First-principles data

[DFT-PBE] RuNiAl4 (R-3m), substitutional palladium impurity at the ruthenium site (Pd_{Ru}), 1/4 substitution (remark: doubtful: it includes the strain energy of another functional's geometry): energy of substitution = -0.93 eV
[DFT (LDA)] Li5TlIn (R3m), substitutional cadmium impurity at the thallium site (Cd_{Tl}), 1/4 substitution: energy of substitution = 0.38 eV
[MACE-MPA-0 (machine-learned potential)] WMo3Se4Te4 (P3m1), Sb substituting for Te (site 2 of 4), 1 in 12 (remark: doubtful: it includes the strain energy of another functional's geometry): energy of substitution = 0.86 eV
[MACE-MPA-0 (machine-learned potential)] Al4P2AsSb (R3m), substitutional silicon impurity at the antimony site (Si_{Sb}), 1/4 substitution: energy of substitution = 0.60 eV
[revTPSS] BN (P-6m2), substitutional tin impurity at the boron site (Sn_{B}) (site 1 of 2), 1/18 substitution (remark: doubtful: it includes the strain energy of another functional's geometry): energy of substitution = 6.17 eV
[DFT (LDA)] Ga7AlAs8 (Pm), substitutional tellurium impurity at the arsenic site (Te_{As}) (site 1 of 6), 1/16 substitution (remark: doubtful: it includes the strain energy of another functional's geometry): energy of substitution = 0.92 eV
[MACE-MPA-0+D3(BJ) (machine-learned potential)] half-Heusler YPtSb, substitutional hafnium impurity at the yttrium site (Hf_{Y}), 1/8 substitution: energy of substitution = 0.67 eV
[AM05] TiSiO4 (F-43m), substitutional bismuth impurity at the silicon site (Bi_{Si}), 1/4 substitution (remark: doubtful: it includes the strain energy of another functional's geometry): energy of substitution = 7.11 eV